Computed values

| Compound | Symmetry | System | Method | Remark | Electronic density of states near the Fermi level (within about 0.4 eV) [states/eV per atom] | Near-E_F spin polarization [%] | Total magnetization of the cell [μ_B] | Maximum site-projected spin moment [μ_B] |
|---|---|---|---|---|---|---|---|---|
| pentavanadium octasulfide | C2/m | substitutional Co on the vanadium site (site 1 of 3), 1/10 substitution | DFT (PBEsol) | doubtful: the moment doesn't fit the electron count, so bands are partly filled on this k-mesh | 0.699 | 11.60 | 2.449 | 1.291 |